DFT results

* PbB2SnO6 (space group R-3), +2% uniaxial strain along [0001]: DFT-PBEsol lowest optical-branch frequency at the BZ center (negative for an imaginary mode) 81.39 cm⁻¹, ⟨ε_∞⟩ 4.028, long-wavelength index of refraction (isotropic average) 2.007, n_e − n_o -0.088